According to MS0, Sr2MoWO8 (I-4m2) has an energy of mixing ΔE_mix (reference states: SrWO4 and SrMoO4, both in space group I41/amd) of 0.058 meV per atom.